DFT results

At the r²SCAN level, a dilute Si solute in La6Pd13Zn4 (Im-3m) (remark: it replaces Zn) shows an enthalpy of dissolution per solute atom at saturation of 0.39 eV and a solute-induced volume change of -2.6 Å³ per solute atom.
At the r²SCAN level, Ni2LaSi2 (I4/mmm) shows a first-neighbor distance r(Ni–Si) of 2.33 Å and a first-neighbor distance r(La–Ni) of 3.17 Å.